First-principles data

Ru(CH3CH)(a) → Ru(a) + CH3CH(a) on the (10-11) face of ruthenium by harmonic transition-state theory on rev-vdW-DF2 (remark: this method missed its lab check on barriers; an earlier saddle may be higher) → log10 of the forward rate constant in s⁻¹ at 200 °C 10.3, log10 of the forward rate constant in s⁻¹ at 300 °C 10.7, log10 of the forward rate constant in s⁻¹ at 400 °C 11.1, lg(k_rev/s⁻¹) at 300 °C, site-normalised, unit coverages 8.1